Task: estimate the HSE06 result for hexagonal RuGa2Al6 (P-62m) (remark: without LO-TO splitting).
Answer: maximum zone-center phonon frequency (no LO-TO splitting) 337 cm^-1

Task: estimate the MACE-MPA-0 (machine-learned potential) result for orthorhombic RuCu2 (Immm).
Answer: mean atomic volume 13 A^3/atom

Q: What does PBEsol give for tetragonal Ti2TaLi (P4/mmm)?
A: The basal-plane ρλ is 8.457 10⁻¹⁶ Ω m² and the (ρλ)_c is 14.25 10⁻¹⁶ Ω m².

Q: What does PET-OMAD-S (machine-learned potential) give for rhombohedral ScTaP2 (R-3m)?
A: The single-crystal elastic constant C44 is 105.5 GPa, the Poisson's ratio ν_H in the Hill approximation is 0.292, the longitudinal wave speed c_L in a polycrystal is 5.662 km s⁻¹, the v_t (polycrystal) is 3.070 km s⁻¹ and the θ_D from elastic constants is 399.3 K.

Task: estimate the rigid-ion Morse (force field) result for monoclinic strontium dialuminate (C2/c) (uniaxial [010] strain of +2%).
Answer: energy difference ΔE with respect to the unstrained lattice 2.182 meV per atom and axial stress under uniaxial loading (tensile positive) 2.834 GPa

Q: What does HSE03 give for B2 iron monosilicide (external pressure of 3 GPa) (remark: doubtful: the average over energy may be far from the value at the Fermi level itself, and can even change the other way)?
A: The DOS within ~0.2 eV of E_F is 0.061 states/eV per atom.

Task: estimate the PBEsol result for monoclinic InHOS (P21/m).
Answer: highest zone-center phonon frequency of the computed cell 3180 cm^-1

Task: estimate the BEEF-vdW result for hexagonal Nb4InGaC2 (P-6m2).
Answer: formation enthalpy -0.5 eV atom⁻¹

Task: estimate the r2SCAN result for magnesium metagermanate ilmenite (uniaxial [0001] strain of +0.5%).
Answer: a-axis length 4.941 Å, cell length c 13.80 Å, ρ_calc 4.950 g/cm3, mean nearest-neighbour distance 1.898 Å, shortest bond length from Mg to its first coordination sphere 2.019 Å and largest Mg–ligand distance in the first coordination shell 2.174 Å
When unstrained MgGeO3 (ilmenite, R-3) is measured, a = 4.936, c = 13.76 Å and the density is 4.97 g/cm³.

Q: What does DSH give for rhombohedral BaSr2H3O3Br3 (R3)?
A: The theoretical band gap is 7.3 eV.

Task: estimate the Stillinger-Weber (force field) result for tetragonal Cd2ZnSe3 (I-4m2) (external pressure of 6 GPa).
Answer: mean atomic volume 24 A^3/atom

Q: What does PBEsol+DMFT give for rhombohedral Rh2PtCuAl4 (R-3m)?
A: The largest long-lived d-shell local moment in the paramagnetic state is 0.046 μB, the largest instantaneous d-shell magnetic moment is 1.091 μB and the quasiparticle mass enhancement 1/Z is 1.047.